Computed values

Within vdW-DF2, the iridium indium oxide IrInO4 [P2/c] is found to have a mean density of states in a window of roughly ±0.4 eV centred on EF of 0.725 states/eV per atom. Within HSEsol, a (110) slab of Rh4CoNi5 intermetallic [C2/m] (10.5 Å film) (remark: doubtful: it includes the strain energy of another functional's geometry) is found to have a surface formation energy of 2.5 J/m2.